DFT results

Within HSE, a neutral missing C atom (v_C) (site 1 of 2) in ZrHf6C3N4 [#12] (42-atom cell) is found to have a mean density of states in a window of roughly ±0.4 eV centred on E_F of 0.191 states/eV per atom. the magnesium cadmium oxide Mg2CdO3 [#10] was studied in r²SCAN, where its calculated bandgap equals 2.12 eV. Within r²SCAN, the (10-10) face of manganese monogermanide (MnGe) [#191] (11.6 Å film) is found to have a mean density of states in a window of roughly ±0.2 eV centred on E_F of 0.441 states/eV per atom, a spin polarization near the Fermi level of -5.71 % and a max. atomic spin moment m_s of 3.150 μ_B. W substituting for V (site 1 of 5) in V11Ru [C2/m] (1 in 22) was studied in OFR2, where its mean density of states in a window of roughly ±0.4 eV centred on E_F equals 1.265 states/eV per atom. Substitutional Ge on the Bi site (Ge_Bi) (site 1 of 2) in dibismuth tetroxide (BiO2) [#52] (1 in 16) was studied in PET-MAD-S 1.6 (machine-learned potential), where its ΔE_sub equals 0.04 eV. The (110) face of lithium calcium germanide Li2CaGe [#225] (13.9 Å film) was studied in SCAN+rVV10 (remark: doubtful), where its work function Φ equals 2.94 eV. the sodium silver aluminum selenide NaAgAl2Se4 [#82] was studied in EV93, where its effective mass of electrons equals 0.22 m_e. CsRb4I5 [R-3m] was studied in GGA-PBEsol, where its calculated bandgap equals 3.80 eV. The (100) face of scandium niobium silicide ScNb2Si2 [#127] (10.3 Å film) was studied in HISS (remark: doubtful: it includes the strain energy of another functional's geometry), where its surface energy equals 2.90 J/m². Substitutional In on the Sn site (In_Sn) in tin mercury sulfide SnHg3S4 [#121] (1 in 4) was studied in WC (remark: doubtful: it includes the strain energy of another functional's geometry), where its ΔE_sub equals -0.51 eV. Within GGA-PBEsol, the (100) face of PtZn3 intermetallic [#139] (5.6 Å film) is found to have a work function Φ of 4.58 eV. Substitutional W on the Ge site (W_Ge) in germanium disulphide (GeS2) [#137] (1 in 8) was studied in HSE06+D3(BJ), where its calculated largest energy gap near the Fermi level equals 0.380 eV and its calculated E_LUMO − E_HOMO equals 0.380 eV. Measurements on undoped GeS2 (amorphous) find an optical gap of 3.15 eV. Within LDA, the sodium lithium bismuth oxide Na5LiBi2O8 [#65] (remark: doubtful) is found to have a reciprocal of the direction-averaged inverse hole effective mass of 2.474 m_e. Within HSE, the (100) surface of CuAuSn [I4/mmm] (6.1 Å film) is found to have a calculated bandgap of 0.00 eV. Substitutional Sn on the Al site (Sn_Al) in AuAl intermetallic [#162] (1 in 18) was studied in GGA-PBEsol, where its mean density of states in a window of roughly ±0.4 eV centred on E_F equals 0.207 states/eV per atom. The (0001) face of FeCu2Al4 intermetallic [#166] (19.7 Å film) was studied in MS-B86bl (remark: doubtful), where its work function Φ equals 4.39 eV. Within HSE, Ta3S5 [P1] is found to have a ΔH_f of -1.24 eV per atom. the hafnium niobium titanium carbide Hf2Nb2Ti3C7 [#166] was studied in GGA-PBEsol, where its B_0 equals 274 GPa. A (001) surface slab of TaV5W6 intermetallic (about 13 Å thick ({110} on the underlying cubic axes)) was studied in r²SCAN, where its mean density of states in a window of roughly ±0.2 eV centred on E_F equals 0.842 states/eV per atom. YNi4SnAl2 intermetallic [#12] was studied in PET-OMat-S (machine-learned potential), where its average volume per atom equals 15.8 Å³ per atom. Within GGA-PBEsol, the (10-10) face of Sc3Pt2Ga3 intermetallic [#189] (18.3 Å film) is found to have a mean density of states in a window of roughly ±0.2 eV centred on E_F of 0.592 states/eV per atom. P substituting for S (site 2 of 2) in Y8C3NS4 [R-3m] (1 in 8) was studied in vdW-DF3-opt2 (remark: doubtful: it includes the strain energy of another functional's geometry), where its ΔE_sub equals 1.91 eV. A (110) surface slab of TiTaMn intermetallic (about 11 Å thick, with Hf for the outermost Mn) was studied in HSE, where its mean density of states in a window of roughly ±0.2 eV centred on E_F equals 0.681 states/eV per atom. A (101) surface slab of iron nitride Fe8N (about 8 Å thick) was studied in GGA-PBEsol, where its net magnetization equals 2.08 μ_B/atom. A neutral missing H atom (v_H) in CuH3NCl [#199] (48-atom cell, from the pure elements) was studied in HSE (remark: doubtful: it includes the strain energy of another functional's geometry), where its ΔE_f equals 1.80 eV. The (0001) face of magnesium manganese fluoride MgMn2F6 [#148] (10.1 Å film) was studied in MACE-MPA-0 (machine-learned potential), where its surface energy equals 0.18 J/m². Within r²SCAN, AuSnSb [F-43m] is found to have a mean density of states in a window of roughly ±0.4 eV centred on E_F of 0.354 states/eV per atom. The (110) surface of NbCrN [P4/nmm] (6.4 Å film) was studied in GGA-PBEsol, where its surface energy equals 2.35 J/m². A neutral P vacancy (site 3 of 7) in In3GaAl3P7 [Cm] (42-atom cell) was studied in r2SCAN+rVV10 (remark: doubtful), where its cell spin magnetic moment equals 1 μ_B. Cu4SnGeTe6 [Cm] was studied in optB86b-vdW, where its calculated bandgap equals 0.00 eV. Within HSE, the (100) surface of MnAu2Ag [I-4m2] (4.0 Å film) is found to have a net magnetization of 1.22 μ_B/atom. A neutral V vacancy (site 1 of 4) in ZrTa3V8 [P3m1] (36-atom cell) was studied in GGA-PBEsol, where its mean density of states in a window of roughly ±0.4 eV centred on E_F equals 1.178 states/eV per atom.